{"formula": "Se-site O in free-standing 2H-WSe2 single layer", "xc": "r²SCAN+rVV10", "preferred charge state when the Fermi level lies at the middle of the band gap [e]": 0.00}
{"formula": "S-site I in free-standing 2H-WS2 single layer", "xc": "r²SCAN+rVV10", "remark": "a further charge may be stable", "preferred charge state when the Fermi level lies at the middle of the band gap [e]": 1}